{"compound": "CoNiZnGe", "space_group": "F-43m", "system": "(110) surface, 6.0 Å film", "method": "PBEsol", "surface energy [J/m2]": 1.4}
{"compound": "MnFeNiGa", "space_group": "F-43m, cubic", "system": "(110) face, 6.0 Å film", "method": "HSE06", "remark": "doubtful: it includes the strain energy of another functional's geometry", "surface energy [J/m2]": 1.0}
{"compound": "Rb2TeCl2Br4", "space_group": "I4/m", "system": "(101) surface, 12.2 Å film", "method": "HSE06", "remark": "doubtful: the cells may differ in a second way, such as a distortion that only some of them made, so their differences needn't come from the stated change", "surface energy [J/m2]": 0.0}
{"compound": "Rb2NiBr4Cl2", "space_group": "I4/mmm, tetragonal", "system": "(101) face, 5.8 Å film", "method": "PBEsol", "surface energy [J/m2]": 0.1}
{"compound": "YMnNiGe2", "space_group": "I-4m2", "system": "(100) surface, 4.0 Å film", "method": "r2SCAN", "surface energy [J/m2]": 1.4}
{"compound": "CsCuSe", "space_group": "Cmcm, orthorhombic", "system": "(100) face, 5.4 Å film", "method": "r2SCAN+rVV10+SOC", "remark": "doubtful: it includes the strain energy of another functional's geometry", "surface energy [J/m2]": 0.3}
{"compound": "B4PAsSb2", "space_group": "R3m, rhombohedral", "system": "(11-20) face, 3.5 Å film", "method": "PBEsol", "surface energy [J/m2]": 1.0}
{"compound": "BaPtAl2", "space_group": "Cmcm, orthorhombic", "system": "(001) face, 3.7 Å film", "method": "r2SCAN+SOC", "surface energy [J/m2]": 1.1}